Computed values

With r2SCAN, we obtain for LiAcSbH (space group P3m1) an ε∞ of 10.04, a min ω_opt(Γ) of 104 cm⁻¹, an ω_max(Γ) with LO–TO splitting of 827 cm⁻¹ and an average frequency ω_avg of the polar lattice vibrations of 126 cm⁻¹.

With r2SCAN, we obtain for NaAlSi₃O₈ (space group C2) an ε∞ of 2.20, a lowest optical phonon frequency of 51 cm⁻¹, an ω_max(Γ) with LO–TO splitting of 1180 cm⁻¹ and a Pekar factor 1/ε∞ − 1/ε_0 of 0.276.

Calculations on RbScAs₂O₇ (space group P2₁/c) with r2SCAN yield an ε∞ of 2.85, a min ω_opt(Γ) of -8 cm⁻¹ and an ω_max(Γ) with LO–TO splitting of 1012 cm⁻¹.

With r2SCAN, we obtain for Na₃PO₄ (space group Pmn2₁) an ε∞ of 2.17, a min ω_opt(Γ) of 80 cm⁻¹ and an ω_max(Γ) with LO–TO splitting of 1094 cm⁻¹.

With r2SCAN, we obtain for LuAgSe₂ (space group P3̄m1) an ε∞ of 8.61.

Calculations on AcBO₃ (space group R3m) with r2SCAN yield an ε∞ of 3.53.

With r2SCAN, we obtain for DyOBr (space group P4/nmm) an ε∞ of 3.93.

Calculations on Cs₃Bi₂Br₉ perovskite with r2SCAN yield an ε∞ of 3.89.

Calculations on TlPSe₂S (space group P4₂/mnm) with r2SCAN yield an ε∞ of 7.31.

Calculations on CuAsP (space group P2₁/c) with r2SCAN yield an ε∞ of 16.09, a min ω_opt(Γ) of 90 cm⁻¹ and an ω_max(Γ) with LO–TO splitting of 472 cm⁻¹.

With r2SCAN, we obtain for NaAu₃S₂ (space group R3̄m) an ε∞ of 4.97, a min ω_opt(Γ) of 35 cm⁻¹ and an ω_max(Γ) with LO–TO splitting of 358 cm⁻¹.

Calculations on Rb₄Nb₃SbO₁₂ (space group R3̄m) with r2SCAN yield an ε∞ of 5.36, a min ω_opt(Γ) of -182 cm⁻¹ and an ω_max(Γ) with LO–TO splitting of 825 cm⁻¹.

Calculations on Ba(SCN)₂ (space group C2/c) with r2SCAN yield an ε∞ of 3.19, a min ω_opt(Γ) of 52 cm⁻¹ and an ω_max(Γ) with LO–TO splitting of 2139 cm⁻¹.

With r2SCAN, we obtain for NaGa₅Ti₂O₁₂ (space group Pbam) an ε∞ of 4.07, a lowest optical phonon frequency of 61 cm⁻¹, an ω_max(Γ) with LO–TO splitting of 878 cm⁻¹, a largest principal refractive index of 2.13 and a largest principal component of the Born dynamical charge on titanium of 6.68 e.

Calculations on PbC4O4 (space group C2/m) with r2SCAN yield an ε∞ of 4.27.

Calculations on Ti₂O₃S (space group C2) with PBEsol yield an ε∞ of 8.41, a min ω_opt(Γ) of 22 cm⁻¹, an ω_max(Γ) with LO–TO splitting of 1009 cm⁻¹, a largest principal component of the Born dynamical charge on titanium of 8.97 e and a largest principal refractive index of 3.25.

Calculations on Cs₃LiAg₂Te₃ (space group P3m1) with r2SCAN yield an ε∞ of 5.51.

Calculations on BeCN₂ (space group Cmc2₁) with r2SCAN yield an ε∞ of 5.06, a min ω_opt(Γ) of 273 cm⁻¹, an ω_max(Γ) with LO–TO splitting of 1620 cm⁻¹ and an average frequency ω_avg of the polar lattice vibrations of 691 cm⁻¹.

Calculations on gudmundite (FeSbS) with r2SCAN yield an ε∞ of 22.85, a lowest optical phonon frequency of 110 cm⁻¹, an ω_max(Γ) with LO–TO splitting of 444 cm⁻¹, a largest principal refractive index of 4.83 and an average Born effective charge of Fe of -5.81 e.

With r2SCAN, we obtain for Li2HgOCl2 (space group Cmc21) an ε∞ of 3.15.

With HSE06, we obtain for Na₂BaMg(CO₃)₂F₂ (space group P3̄m1) an ε∞ of 2.37, a min ω_opt(Γ) of -87 cm⁻¹ and an ω_max(Γ) with LO–TO splitting of 1626 cm⁻¹.

With r2SCAN, we obtain for BaBeB₂O₅ (space group C2) an ε∞ of 2.83.

In experiments on BaF2 (Fm-3m), the electronic permittivity is 2.16. With r2SCAN, we obtain for BaF2 (space group P-3m1) an ε∞ of 2.33.

With r2SCAN, we obtain for matlockite-type BaClF (space group P4/nmm) an ε∞ of 2.81, a lowest optical phonon frequency of 82 cm⁻¹ and a highest phonon frequency of 337 cm⁻¹.